Calculated properties

4H polytype of SiC (P6₃mc) with aluminum substituted for 6.25% of its silicon atoms (3.0×10²¹ dopants per cm³), periodic array of neutral dopants, site beside 4 C (hexagonal), at the undoped r2SCAN lattice, site symmetry 3m
functional: r2SCAN meta-GGA
remark: not checked against measurements; another form is close in energy, and other methods may prefer it
mean nearest-neighbour distance of aluminum: 1.966 Å
shortest bond length around Al: 1.958 Å
longest Al nearest-neighbor bond length: 1.968 Å
displacement of the Al atom from its ideal lattice site: 0.02 Å
average distance from the original host atom to its nearest neighbors before substitution: 1.888 Å
average relative change in lattice parameter for an unconstrained cell: 0.346 %

HfO2 (space group P21/c), baddeleyite structure, axes a < b < c, β = 100°, in uniaxial strain normal to (001), lateral lattice held
functional: r2SCAN meta-GGA
strain energy at 9% tensile strain: 55.4 meV/atom

the gas-phase dissociative ionization e⁻ + nBuSH → nPr⁺ (rearranged) + CH2SH + 2 e⁻, parent molecule: 1-butanethiol
functional: CCSD(T)//ωB97X-D3(BJ)
remark: not checked against measurements
thermochemical threshold at 0 K: 10.79 eV

low-density a-InGaZnO4 (ρ = 5.53 g/cm³), Zn atom (neighbours O at 1.92, 1.99 and 2.06 Å; H at 1.66 Å; nearest metal Zn at 3.21 Å; 1.66 Å from the defect) at an O vacancy holding one H (charge -1; as H on metal; the missing O was bonded to 1 In, 1 Ga and 2 Zn; nearest metals Zn at 1.9 Å, Ga at 1.9 Å, In at 2.3 Å, Zn at 2.4 Å and Ga at 3.5 Å)
functional: HSE06 ΔSCF on r²SCAN geometries
remark: not checked against measurements; a learned potential made the glass; it may ionize in a larger cell; metals trap two of the electrons, and in HSE06 such forms are almost never as stable as charge +1; without the cell's charged background, about 0.2 eV higher per unit of positive charge
Zn 2p core-level shift (CLS) from the mean Zn binding energy in the pristine film: -0.13 eV

hexagonal Zr4Al3 (space group #191), ideal stoichiometry
functional: r²SCAN + transition-state theory with r²SCAN vibrations
remark: this method missed its lab check on diffusion in compounds; leaves out a mechanism that could be faster; a lower path may exist
diffusion activation energy Q of Zr in the c direction at 300 °C (net atomic transport, not tracer): 2.63 eV
lg D of Zr parallel to c at 100 °C, mass-transport diffusivity rather than tracer diffusivity, D in cm² s⁻¹: -37.3
lg D of Zr parallel to c at 300 °C, mass-transport diffusivity rather than tracer diffusivity, D in cm² s⁻¹: -24.8
lg D of Zr parallel to c at 400 °C, mass-transport diffusivity rather than tracer diffusivity, D in cm² s⁻¹: -21.4
pre-exponential factor of the net-transport (non-tracer) diffusion coefficient of Zr along the c axis: 0.02 cm²/s
activation volume for net-transport (non-tracer) diffusion of Zr along the c axis: 0.47 atomic volumes

CH3C(O)NC* fragmentation step giving CH3* + CNCO* on an Co(0001) slab
functional: r²SCAN+rVV10//rev-vdW-DF2
remark: the same calculation in rev-vdW-DF2 missed its lab check
barrier height from the adsorbed reactant to the transition state: 1.88 eV

cubic Laves phase Au2Pb, geometry optimized at the r²SCAN level
functional: r²SCAN + Boltzmann transport with a constant mean free path
remark: this method missed its lab check; the bands' parts of the mean Hall coefficient nearly cancel, so unequal scattering could change even its sign
apparent carrier conc. n_Hall at 295 K (from magnitude of avg. RH): 0.306 ×10²² cm⁻³
μH(295 K) per nm of mean free path: 4.80 cm²/(V s)

*CH3C(O)CHC(CH2)O + *O → *CH2C(O)CHC(CH2)O + *OH on Ru(0001)
functional: harmonic transition-state theory on optB88-vdW//rev-vdW-DF2
remark: the same calculation in rev-vdW-DF2 missed its lab check on barriers; the barrier may be too low, as DFT didn't follow the whole path
log10 of the forward reaction rate per site in s⁻¹ at unit coverages and 200 °C: 1.1
log10 of the forward reaction rate per site in s⁻¹ at unit coverages and 300 °C: 3.1
log10 of the forward reaction rate per site in s⁻¹ at unit coverages and 400 °C: 4.6
common logarithm of the rate constant of the back reaction in s⁻¹ per site, at 300 °C and unit coverages: 4.7

Σ7 (0001) twist grain boundary in hcp Re
functional: RPBE
remark: not checked against measurements; the work of separation may be too high; may not be converged
W_sep: 4.04 J/m2

cubic HfN (space group #225), sodium diffusing by the vacancy mechanism, substituting for Hf, as a complex with a vacant Hf site
functional: optB86b-vdW on r²SCAN geometries
remark: not checked against measurements
solute–vacancy binding energy (positive = attractive): 0.01 eV

adsorbed H2S on a hydroxylated α-Al2O3(1-102) slab with 4.1 terminal OH and 4.1 bridging OH per square nanometre, coverage 0.82 per nm², reacted: split into SH (on Al) and H (on O), 1 S-H bond opened
functional: RPBE-D3//r²SCAN+rVV10
remark: not checked against measurements; other products may be lower
reactive chemisorption energy, gas-phase reference (negative = exothermic): -1.43 eV

Ta(N(CH3)2)5(NH) adsorbed on N-terminated ε-TaN(10-11)
functional: rev-vdW-DF2
net Bader charge of the adsorbate: -1.16 e
ΔWF on adsorption, 1.96 nm² per adsorbate: -0.72 eV
top harmonic vibrational frequency of the adsorbed species: 3267 cm^-1